Computed values

According to hybrid DFT (HSE06), a (11-20) slab of In6Cu3Co (P3m1, #156) (t_film = 8.9 Å) (remark: doubtful: it includes the strain energy of another functional's geometry) has a surface energy per unit area of 0.74 J m⁻².
According to DFT (PBEsol), Cd4BeTe5 (Imm2, #44) has an incompressibility of 44 GPa.
At the DFT (r2SCAN) level, AlGaMgSe2STe (P1, #1) shows a volume per atom of 26.4 Å3/atom.
At the hybrid DFT (HSE06) level, Cl at the O position (4-fold site) in Ir3Ca5O12 (P-62m, #189) (1 out of 24) shows a substitution energy E_sub of 0.80 eV.